{"compound": "Ba2IrO4", "space_group": "P2/m", "method": "HSE06", "formation enthalpy [eV/atom]": -1.75}
{"compound": "NbMoN2", "space_group": "P-6m2, #187", "method": "optB88-vdW", "single-crystal elastic constant C13 [GPa]": 193.4, "single-crystal elastic constant C33 [GPa]": 695.6, "single-crystal elastic constant C44 [GPa]": 150.7, "Poisson's ratio νH in the Hill approximation": 0.263, "isotropic aggregate VP [km s⁻¹]": 8.221, "speed of sound (shear waves, polycrystal) [km s⁻¹]": 4.660}
{"compound": "AlSiTaO6", "space_group": "P42nm, #102", "method": "HSE06", "theoretical energy band gap [eV]": 4.02}
{"compound": "ZnGa4As4S", "space_group": "R3m, #160", "method": "HSE06", "cell parameter a [Å]": 3.986, "cell parameter along the c axis [Å]": 48.72, "crystal density [g/cm³]": 5.024, "mean NN distance [Å]": 2.413}
{"compound": "Fe2Pt3Pd7", "space_group": "C2/m, #12", "method": "PBEsol", "lowest optical phonon frequency at Γ (imaginary shown as negative) [cm⁻¹]": 68.57}
{"compound": "GaAl3As4", "space_group": "R3m, #160", "system": "biaxially strained by -2% in the (0001) plane", "experiment": "unstrained Ga0.25Al0.75As (alloy, F-43m): smallest direct gap 2.42 eV (300 K, Schottky barrier photoresponse)", "method": "PBEsol", "theoretical minimum direct band gap [eV]": 1.323}
{"compound": "Mn4Co2SiGe", "space_group": "P-4m2, #115", "method": "PET-OMat-S (machine-learned potential)", "remark": "without LO-TO splitting", "highest optical phonon frequency at Γ [cm⁻¹]": 334}
{"compound": "Au3Te6BrCl2", "space_group": "P1, #1", "method": "r²SCAN", "remark": "doubtful: it includes the strain energy of another functional's geometry", "formation enthalpy [eV/atom]": -0.30}
{"compound": "TiSn3Se8", "system": "two-dimensional crystal", "method": "MS0", "electron affinity χ [eV]": 5.71}
{"compound": "Pt2Ni2AgRu3", "space_group": "P1", "method": "PET-OMat-S (machine-learned potential)", "bulk modulus K [GPa]": 216}
{"compound": "Ti2IrCo", "space_group": "R-3m, #166", "method": "HSE06", "theoretical energy band gap [eV]": 0.00}
{"compound": "ReWTe4", "space_group": "P-3m1, #164", "method": "OFR2", "net spin moment [μB per atom]": 0.14}
{"compound": "AuPTe", "space_group": "Cm, #8", "method": "WC", "average vF [10⁵ m/s]": 6.852}
{"compound": "V2MoTe6", "space_group": "P-6m2, #187", "method": "TASK", "highest spin magnetic moment among all atomic sites [μ_B]": 1.457}
{"compound": "BaCaTi2O6", "space_group": "Pmm2, #25", "method": "HSE06", "longest Ca bond length in the first coordination shell [Å]": 2.935}
{"compound": "CoPO", "space_group": "P213, #198", "method": "r²SCAN", "formation enthalpy [eV/atom]": -1.09}